Relaxed structures from a DFT study of Ca in place of Zn at the 180° domain wall on (21-30) in wurtzite ZnO

They can include metastable forms and reference structures, such as a clean host or a free molecule. Learned potentials proposed many of the starting structures, and made any amorphous part.

The defect with the wall at one place (CaO108Zn107), relaxed in r2SCAN+rVV10:
216
Lattice="10.3901 0 0 0 8.5351 0 -0.0003 3.0373 28.6637" pbc="T T T"
O 2.87 0.244 0.391
O 8.062 0.243 0.389
Zn 4.897 0.259 0.402
Zn 10.09 0.259 0.4
Zn 2.298 2.049 0.758
Zn 7.492 2.049 0.757
O 0.271 2.067 0.75
O 5.465 2.068 0.754
O 2.866 5.738 1.46
Zn 4.89 5.744 1.477
O 8.058 5.737 1.458
Zn 10.083 5.745 1.47
O 0.29 7.566 1.791
Zn 2.262 7.558 1.78
O 5.484 7.567 1.796
Zn 7.456 7.557 1.78
O 2.884 2.686 2.501
Zn 4.854 2.688 2.495
O 8.078 2.686 2.501
Zn 10.048 2.689 2.49
O 0.287 4.51 2.844
Zn 2.258 4.513 2.842
Zn 7.451 4.512 2.842
O 5.481 4.511 2.856
O 2.879 8.174 3.547
O 8.073 8.173 3.548
Zn 10.042 8.178 3.548
Zn 4.847 8.178 3.555
O 0.282 1.465 3.894
Zn 2.251 1.462 3.903
O 5.476 1.467 3.905
Zn 7.446 1.462 3.903
O 2.879 5.125 4.603
Zn 4.846 5.126 4.612
O 8.071 5.123 4.605
Zn 10.039 5.129 4.594
O 0.28 6.952 4.946
Zn 2.252 6.952 4.95
O 5.475 6.954 4.956
Zn 7.446 6.952 4.951
Zn 10.042 2.071 5.649
O 2.878 2.072 5.66
Zn 4.848 2.073 5.663
O 8.07 2.073 5.661
O 0.282 3.898 5.979
Zn 2.252 3.901 6.002
O 5.473 3.901 6.01
Zn 7.441 3.901 6.004
O 2.875 7.562 6.71
Zn 4.846 7.563 6.714
O 8.069 7.56 6.714
Zn 10.041 7.562 6.704
O 0.28 0.85 7.049
Zn 2.251 0.853 7.065
O 5.473 0.854 7.071
Zn 7.444 0.853 7.066
Zn 10.032 4.516 7.722
O 2.878 4.513 7.757
Zn 4.847 4.512 7.767
O 8.063 4.513 7.764
O 0.278 6.332 8.1
Zn 2.25 6.338 8.113
O 5.468 6.341 8.121
Zn 7.438 6.34 8.118
O 2.872 1.465 8.827
Zn 4.843 1.464 8.829
O 8.072 1.461 8.826
Zn 10.046 1.46 8.807
O 0.275 3.296 9.11
Zn 2.243 3.296 9.161
O 5.475 3.292 9.172
Zn 7.445 3.289 9.168
O 2.87 6.945 9.873
Zn 4.84 6.95 9.879
O 8.064 6.943 9.881
Zn 10.034 6.924 9.856
O 0.276 8.743 10.184
Zn 2.245 8.772 10.228
O 5.471 8.777 10.233
Zn 7.441 8.773 10.226
O 2.882 3.928 10.907
Zn 4.847 3.92 10.921
O 8.057 3.896 10.938
Zn 10.033 3.912 10.856
O 0.256 5.733 11.3
Zn 2.233 5.738 11.289
O 5.478 5.741 11.291
Zn 7.448 5.73 11.297
Zn 10.029 9.373 11.924
O 2.883 9.363 11.989
Zn 4.848 9.371 11.998
O 8.052 9.393 11.992
O 0.346 2.629 12.123
Zn 2.292 2.67 12.285
O 5.402 2.689 12.347
Zn 7.373 2.678 12.326
O 2.875 6.363 13.034
Zn 4.84 6.36 13.04
Zn 10.037 6.413 13.049
O 8.061 6.33 13.066
O 0.252 8.243 13.409
Zn 2.224 8.181 13.411
O 5.482 8.175 13.418
Zn 7.451 8.168 13.407
O 2.777 3.295 14.109
Zn 4.789 3.296 14.118
O 7.896 3.282 14.108
Ca 10.105 3.291 14.107
O 5.409 5.129 14.466
Zn 7.382 5.127 14.477
Zn 2.297 5.182 14.491
O 0.346 5.341 14.51
O 2.879 8.742 15.178
Zn 10.045 8.736 15.233
Zn 4.847 8.759 15.189
O 8.065 8.773 15.178
Zn 7.388 2.039 15.497
O 5.361 2.074 15.529
Zn 2.334 2.036 15.557
O 0.332 1.943 15.678
O 8.044 5.716 16.219
Zn 4.899 5.768 16.235
O 2.88 5.753 16.254
Zn 10.08 5.769 16.268
Zn 7.502 7.538 16.584
Zn 2.272 7.554 16.601
O 5.478 7.572 16.595
O 0.249 7.561 16.66
O 2.389 2.688 17.412
Zn 5.463 2.687 17.395
O 7.495 2.651 17.363
Zn 0.354 2.667 17.467
O 4.953 4.514 17.744
Zn 8.081 4.454 17.732
O 10.115 4.477 17.745
Zn 2.923 4.503 17.761
O 7.544 8.159 18.444
Zn 0.312 8.191 18.506
O 2.339 8.177 18.462
Zn 5.518 8.172 18.465
Zn 2.954 9.986 18.805
O 4.924 9.991 18.803
Zn 8.128 9.99 18.766
O 10.098 10 18.849
Zn 0.343 5.118 19.484
O 2.315 5.126 19.5
Zn 5.554 5.124 19.491
O 7.524 5.111 19.481
O 4.92 6.945 19.849
Zn 8.144 6.939 19.836
Zn 2.947 6.95 19.845
O 10.113 6.937 19.868
O 7.521 10.604 20.543
Zn 0.357 10.615 20.593
O 2.326 10.61 20.563
Zn 5.554 10.613 20.559
Zn 2.952 3.903 20.901
O 4.922 3.904 20.896
Zn 8.15 3.893 20.893
O 10.118 3.908 20.907
Zn 0.357 7.555 21.62
O 2.327 7.558 21.609
Zn 5.551 7.559 21.608
O 7.52 7.552 21.598
Zn 8.144 9.381 21.946
Zn 2.953 9.384 21.961
O 4.924 9.386 21.956
O 10.115 9.378 21.975
O 7.52 4.508 22.649
Zn 0.356 4.514 22.663
O 2.326 4.512 22.658
Zn 5.55 4.51 22.655
Zn 2.954 6.337 23.011
O 4.924 6.337 23.009
Zn 8.146 6.335 23.005
O 10.115 6.336 23.019
Zn 0.353 9.995 23.729
O 2.325 9.995 23.719
Zn 5.549 9.995 23.718
O 7.52 9.992 23.709
Zn 8.148 3.286 24.049
Zn 2.954 3.288 24.055
O 4.923 3.289 24.057
O 10.117 3.289 24.061
Zn 0.355 6.95 24.772
O 2.324 6.945 24.768
Zn 5.55 6.949 24.765
O 7.519 6.943 24.763
Zn 2.954 8.769 25.116
O 4.922 8.773 25.119
Zn 8.147 8.768 25.11
O 10.115 8.772 25.126
Zn 0.348 3.9 25.822
O 2.319 3.901 25.811
Zn 5.544 3.899 25.82
O 7.515 3.9 25.807
Zn 2.948 5.722 26.175
O 4.917 5.724 26.167
Zn 8.142 5.722 26.172
O 10.111 5.723 26.17
Zn 0.345 9.391 26.889
O 2.317 9.382 26.874
Zn 5.539 9.39 26.886
O 7.511 9.381 26.869
Zn 2.912 11.204 27.19
O 4.937 11.211 27.206
Zn 8.106 11.203 27.187
O 10.13 11.21 27.205
O 2.336 6.344 27.916
O 7.53 6.342 27.913
Zn 0.309 6.362 27.91
Zn 5.502 6.362 27.91
Zn 2.906 8.153 28.265
O 4.934 8.169 28.276
Zn 8.098 8.152 28.262
O 10.125 8.167 28.273

The defect with the wall at one place (CaO108Zn107), relaxed in r2SCAN+rVV10:
216
Lattice="10.3901 0 0 0 8.5351 0 -0.0003 3.0373 28.6637" pbc="T T T"
O 2.867 0.244 0.39
O 8.06 0.244 0.39
Zn 4.894 0.258 0.402
Zn 10.088 0.259 0.401
O 0.269 2.068 0.749
Zn 2.296 2.05 0.756
O 5.463 2.069 0.752
Zn 7.49 2.05 0.756
O 2.864 5.739 1.459
Zn 4.888 5.744 1.476
O 8.056 5.738 1.46
Zn 10.082 5.746 1.472
O 0.288 7.566 1.792
Zn 2.261 7.558 1.781
O 5.482 7.567 1.796
Zn 7.455 7.558 1.782
O 2.883 2.687 2.499
Zn 4.853 2.689 2.494
O 8.077 2.687 2.499
Zn 10.047 2.69 2.489
O 0.287 4.511 2.845
Zn 2.257 4.513 2.843
Zn 7.45 4.513 2.844
O 5.48 4.511 2.856
O 2.879 8.174 3.547
O 8.073 8.174 3.549
Zn 10.042 8.179 3.549
Zn 4.847 8.178 3.555
O 0.282 1.467 3.893
Zn 2.252 1.463 3.902
O 5.476 1.468 3.903
Zn 7.446 1.463 3.902
O 2.879 5.126 4.604
Zn 4.847 5.127 4.612
O 8.071 5.124 4.607
Zn 10.04 5.129 4.596
O 0.281 6.953 4.947
Zn 2.253 6.953 4.95
O 5.476 6.955 4.956
Zn 7.447 6.953 4.953
Zn 10.043 2.073 5.649
O 2.879 2.074 5.658
Zn 4.849 2.075 5.661
O 8.072 2.075 5.66
O 0.283 3.9 5.983
Zn 2.253 3.902 6.003
O 5.474 3.903 6.011
Zn 7.443 3.902 6.007
O 2.878 7.563 6.711
Zn 4.848 7.564 6.715
O 8.072 7.561 6.715
Zn 10.044 7.563 6.706
O 0.283 0.853 7.048
Zn 2.253 0.855 7.064
O 5.475 0.856 7.068
Zn 7.446 0.855 7.066
Zn 10.035 4.518 7.726
O 2.881 4.514 7.758
Zn 4.85 4.513 7.768
O 8.066 4.515 7.766
O 0.281 6.334 8.101
Zn 2.253 6.339 8.114
O 5.471 6.342 8.122
Zn 7.441 6.342 8.12
O 2.876 1.468 8.824
Zn 4.847 1.467 8.826
O 8.076 1.464 8.824
Zn 10.049 1.464 8.806
O 0.279 3.299 9.115
Zn 2.247 3.298 9.164
O 5.479 3.294 9.174
Zn 7.449 3.292 9.173
O 2.875 6.945 9.874
Zn 4.845 6.95 9.881
O 8.068 6.945 9.882
Zn 10.039 6.926 9.859
O 0.281 8.746 10.182
Zn 2.25 8.774 10.223
O 5.476 8.778 10.228
Zn 7.446 8.776 10.225
O 2.888 3.928 10.91
Zn 4.853 3.921 10.924
O 8.062 3.899 10.943
Zn 10.038 3.914 10.863
O 0.261 5.737 11.302
Zn 2.238 5.739 11.29
O 5.482 5.742 11.294
Zn 7.454 5.734 11.301
Zn 10.034 9.376 11.919
O 2.889 9.365 11.983
Zn 4.854 9.373 11.991
O 8.059 9.399 11.988
O 0.351 2.632 12.13
Zn 2.299 2.672 12.292
O 5.41 2.688 12.348
Zn 7.382 2.682 12.337
O 2.88 6.362 13.038
Zn 4.847 6.356 13.048
O 8.066 6.338 13.069
Zn 10.043 6.41 13.057
O 0.26 8.247 13.405
Zn 2.232 8.183 13.403
O 5.489 8.176 13.409
Zn 7.458 8.18 13.406
O 2.785 3.287 14.117
Zn 4.797 3.292 14.117
O 7.902 3.284 14.116
Ca 10.112 3.28 14.115
O 5.407 5.127 14.474
Zn 7.379 5.129 14.467
Zn 2.295 5.175 14.482
O 0.345 5.334 14.515
O 2.887 8.744 15.169
Zn 10.051 8.728 15.225
Zn 4.854 8.755 15.176
O 8.073 8.784 15.175
O 5.417 2.068 15.532
Zn 7.39 2.059 15.55
Zn 2.306 2.033 15.587
O 0.359 1.936 15.715
O 8.067 5.714 16.224
O 2.893 5.732 16.268
Zn 4.86 5.736 16.269
Zn 10.044 5.75 16.289
Zn 7.49 7.545 16.56
O 0.254 7.55 16.643
Zn 2.273 7.551 16.578
O 5.468 7.556 16.576
O 2.888 2.701 17.316
Zn 4.905 2.71 17.3
O 8.053 2.668 17.284
Zn 10.095 2.671 17.362
Zn 2.284 4.501 17.644
Zn 7.506 4.489 17.636
O 0.251 4.5 17.662
O 5.481 4.516 17.651
O 7.527 8.149 18.428
O 2.339 8.173 18.442
Zn 5.499 8.17 18.44
Zn 0.31 8.192 18.483
Zn 2.916 9.974 18.819
O 4.946 9.983 18.804
Zn 8.071 9.96 18.812
O 10.093 9.975 18.873
Zn 0.307 5.126 19.528
O 2.329 5.124 19.505
Zn 5.518 5.125 19.517
O 7.543 5.114 19.497
Zn 2.939 6.941 19.828
O 4.913 6.946 19.838
Zn 8.136 6.938 19.827
O 10.107 6.945 19.859
Zn 0.35 10.61 20.587
O 2.32 10.608 20.56
Zn 5.536 10.608 20.552
O 7.504 10.604 20.559
Zn 2.943 3.904 20.891
O 4.914 3.9 20.898
Zn 8.139 3.894 20.892
O 10.109 3.9 20.915
Zn 0.352 7.561 21.614
O 2.322 7.558 21.597
Zn 5.545 7.562 21.599
O 7.514 7.556 21.592
Zn 2.947 9.38 21.962
O 4.916 9.384 21.959
Zn 8.142 9.379 21.957
O 10.111 9.381 21.98
Zn 0.352 4.513 22.67
O 2.321 4.509 22.656
Zn 5.545 4.51 22.659
O 7.514 4.507 22.653
Zn 2.947 6.337 23.001
O 4.918 6.338 23
Zn 8.139 6.336 22.998
O 10.11 6.337 23.011
Zn 0.349 9.996 23.733
O 2.32 9.994 23.718
Zn 5.543 9.994 23.718
O 7.514 9.993 23.715
Zn 2.949 3.287 24.054
O 4.918 3.289 24.058
Zn 8.142 3.286 24.052
O 10.111 3.289 24.065
Zn 0.349 6.95 24.766
O 2.32 6.944 24.76
Zn 5.544 6.948 24.759
O 7.514 6.943 24.758
Zn 2.949 8.767 25.115
O 4.918 8.771 25.119
Zn 8.142 8.766 25.113
O 10.111 8.77 25.128
Zn 0.345 3.9 25.826
O 2.316 3.901 25.811
Zn 5.54 3.899 25.821
O 7.51 3.9 25.81
Zn 2.943 5.723 26.17
O 4.913 5.725 26.163
Zn 8.137 5.723 26.169
O 10.107 5.725 26.167
Zn 0.341 9.39 26.89
O 2.313 9.381 26.873
Zn 5.535 9.389 26.885
O 7.507 9.381 26.871
Zn 2.909 11.204 27.19
O 4.933 11.21 27.205
Zn 8.102 11.203 27.189
O 10.127 11.209 27.206
O 2.333 6.344 27.912
O 7.527 6.343 27.911
Zn 0.305 6.363 27.908
Zn 5.499 6.362 27.907
Zn 2.903 8.153 28.265
O 4.931 8.168 28.276
Zn 8.095 8.153 28.264
O 10.122 8.167 28.275
